Compound	Symmetry	Case	measured	Functional	Remark	Result
InGa$_2$AlS$_6$ (indium gallium aluminum sulfide)	R3	-	-	DFT-PBEsol	-	ΔE$_f$ -0.7 eV per atom
Hf2InC MAX phase	P63/mmc	neutral C vacancy, 32-atom cell	-	DFT-r2SCAN	-	density of states N(E) averaged over approximately E$_F$ ± 0.4 eV 0.318 states/eV per atom
Sn$_3$Pb$_3$Ge$_6$Si$_8$	Pm	-	-	PET-MAD-S 1.6 (machine-learned potential)	-	arithmetic mean of the Voigt and Reuss shear moduli 31.34 GPa; modulus of elasticity (Hill average) 79.86 GPa; maximum zone-centre phonon frequency ω$_{max}$ of the modelled cell 459.1 cm^-1; ΔE$_{mix}$ vs. Cm Sn$_3$Ge$_3$Si$_4$ and Cm Pb$_3$Ge$_3$Si$_4$ 0.048 meV/atom; ν$_H$ 0.274; longitudinal wave speed c$_L$ in a polycrystal 4.397 km s⁻¹
Mo$_2$Ni$_3$P (molybdenum nickel phosphide)	P6$_3$/mmc	(10$\bar{1}$0) facet, 12.2 Å film	-	DFT (LDA)	doubtful: it includes the strain energy of another functional's geometry	surface energy γ 3.2 J/m2
CdMg2Zn2O5	Cm	-	-	PBE+D4	doubtful: it includes the strain energy of another functional's geometry	ΔE$_f$ -1.9 eV per atom
rutile-type silica(001)	-	6.7 Å film	SiO2 (amorphous): mean surface energy 0.26 J/m² (296 K, total surface energy, anhydrous, heat of solution)	SevenNet-l3i5 (machine-learned potential)	-	surface energy γ 2.6 J/m2
ZrTiSe$_4$ (zirconium titanium selenide)	P2/m	ultrathin sheet, 1 layer	-	DFT (LDA)	doubtful	work function Φ 5.5 eV
thallium iodide	-	film, in (110) orientation,, about 15 Å thick, with In for the outermost Tl	-	DFT-r2SCAN	-	E$_{vac}$ − E$_{VBM}$ 5.2 eV